Computed values

[DFT-PBEsol] monoclinic ordered NiGe0.25Si0.75 [Pm, No. 6]: average distance from the Ni site to its 10 nearest neighbors = 2.485 Å
[DFT-PBEsol] monoclinic Ni3CoGe2Si2 [Pm, No. 6]: average distance from the Ni site to its 10 nearest neighbors = 2.510 Å
[DFT-PBEsol] Ni2GeSi [P21/m]: average distance from the Ni site to its 10 nearest neighbors = 2.507 Å
[DFT-PBEsol] tetragonal MoGeNi [I4mm, No. 107] (remark: doubtful: the cells may differ in a second way, such as a distortion that only some of them made, so their differences needn't come from the stated change): average distance from the Ni site to its 10 nearest neighbors = 2.594 Å